Computed values

PBE0 gives Th$_2$N$_2$BrCl [P2$_1$/m, No. 11] (+3% equibiaxial strain in (001)) a calculated lowest direct band-gap energy E$_{dir}$ of 4.760 eV.